2H-AlN, pair made of aluminum-site zinc and a hydrogen interstitial defect, charge +1, spin 1/2, about Cs symmetry, nucleus: Al with 4 N at 1.86 to 1.94 Å, 1.94 Å from the atom with the most spin; r²SCAN on HSE06 geometries (remark: the isotropic part lacks core polarization); ²⁷Al isotropic hyperfine coupling constant -17.0 MHz; b(²⁷Al) = (A_∥ − A_iso)/2 0.83 MHz
α-Al2O3 (space group R-3c), cobalt interstitial defect, charge +2, spin 3/2, about Ci symmetry, nucleus: Al with 6 O at 1.81 to 2.08 Å, 2.84 Å from the atom with the most spin, mean of 2 alike; DFT-HSE06 (remark: the isotropic part lacks core polarization); ²⁷Al isotropic hyperfine coupling constant 0.74 MHz; b(²⁷Al) = (A_∥ − A_iso)/2 0.83 MHz